Formula & Space group & Case & Functional & Remark & Result \\
\hline
MgIn3 & Pm-3m & - & PBE+SOC & doubtful: it includes the strain energy of another functional's geometry & energy of formation 0.0 eV per atom \\
ScSnSe$_2$I & I-4m2 & - & r2SCAN & doubtful: it includes the strain energy of another functional's geometry & energy of formation -1.0 eV per atom \\
ordered CuS$_{0.5}$Se$_{0.5}$ & P3m1 & - & PET-OMat-S (machine-learned potential) & without LO-TO splitting & top optical phonon 336 cm⁻¹ \\
ordered HfSe$_{0.5}$Te$_{1.5}$ & P3m1 & - & r²SCAN+rVV10 & doubtful: it includes the strain energy of another functional's geometry & energy of formation -0.9 eV per atom \\
Zn$_5$HgTe$_6$ & P3m1 & - & PBE & - & energy of formation -0.4 eV per atom \\
Sr$_2$ScTaO$_6$ & P4/mmm & - & HSE06 & - & calculated band gap 2.6 eV \\
magnesium indium selenide (MgIn$_2$Se$_4$) & I-42d & - & PBE+D3(BJ) & without LO-TO splitting & top optical phonon 285 cm⁻¹ \\
indium bismuthide (InBi) & P4/nmm & +1.5% biaxial strain in the (001) plane & r²SCAN+D3(BJ) & - & calculated band gap 0.0 eV \\
ordered Ti$_{0.5}$Zr$_{0.5}$Ge & Cmmm & at 5 GPa & LDA & - & density of states within about 0.2 eV of the Fermi level 0.495 states/eV per atom \\
CsBaI3 & Pm-3m & - & PBE & - & Poisson's ratio (Hill average) 0.327 \\
ordered In$_{0.5}$Ga$_{0.5}$N & Cm & - & PBEsol & - & mean electron mass 0.07 electron masses \\
Ge3Si & R3m & +2.4% biaxial strain in the (11-20) plane, other dimensions held & HSEsol & doubtful: the step to a band edge, which was taken from another method's bands, may not hold here & calculated smallest direct gap 0.648 eV \\